monoclinic C8H5ClN2O2 (P21/c, monoclinic) was studied in r2SCAN+rVV10, where its C 2p PDOS per atom integrated over occupied states equals 2.5, its C 2p-band center vs. VBM (occupied states) equals -5.24 eV, its H 1s PDOS per atom integrated over occupied states equals 0.6, its H 1s-band center vs. VBM (occupied states) equals -6.68 eV, its O 2p PDOS per atom integrated over occupied states equals 4.5 and its O 2p-band center vs. VBM (occupied states) equals -4.57 eV.
monoclinic Al4In2Y3 (C2/m, monoclinic) was studied in r2SCAN, where its Y 4d PDOS per atom integrated over occupied states equals 2.3, its mean energy of the filled yttrium 4d states measured from the Fermi level equals -2.07 eV, its In 5s PDOS per atom integrated over occupied states equals 1.0, its mean energy of the filled indium 5s states measured from the Fermi level equals -6.60 eV, its In 5p PDOS per atom integrated over occupied states equals 2.2 and its mean energy of the filled indium 5p states measured from the Fermi level equals -2.90 eV.
Within r2SCAN, orthorhombic ZnFe2Zr6 (Immm, orthorhombic) is found to have a Zr 4d PDOS per atom integrated over occupied states of 3.1, a mean energy of the filled zirconium 4d states measured from the Fermi level of -1.73 eV, a Fe 3d PDOS per atom integrated over occupied states of 6.9, a mean energy of the filled iron 3d states measured from the Fermi level of -2.07 eV, a Zn 3d PDOS per atom integrated over occupied states of 9.9 and a mean energy of the filled zinc 3d states measured from the Fermi level of -7.10 eV.
Within r2SCAN+U+rVV10, monoclinic Co2HgCl6 (C2/c, monoclinic) is found to have a Hg 5d PDOS per atom integrated over occupied states of 10, a Hg 5d-band center vs. VBM (occupied states) of -5.32 eV, a Co 3d PDOS per atom integrated over occupied states of 7.2, a Co 3d-band center vs. VBM (occupied states) of -2.90 eV, a Cl 3p PDOS per atom integrated over occupied states of 5.6 and a Cl 3p-band center vs. VBM (occupied states) of -1.94 eV.